Computed values

| compound | symmetry | theory | result |
|---|---|---|---|
| rubidium vanadium molybdenum oxide (RbVMoO6) | Cc, monoclinic | DFT-r2SCAN | D_calc 4.09 g/cc; energy above the convex hull of competing phases 9 meV/atom; atomisation energy per atom 5.46 eV per atom |
| rubidium gallium selenide (Rb2Ga12Se13) | P1, triclinic | r2SCAN+rVV10 | magnetic moment 0.00 Bohr magnetons per atom |
| anatase-type ZrO2 | I41/amd, tetragonal | DFT-r2SCAN | electron effective mass m* 0.67 m_e |
| scandium rhodium bromide (Sc2RhBr2) | I4/mmm, tetragonal | r2SCAN+rVV10 | D_calc 5.54 g/cc; atomisation energy per atom 4.70 eV per atom; Fermi-level density of states 0.632 per eV per atom |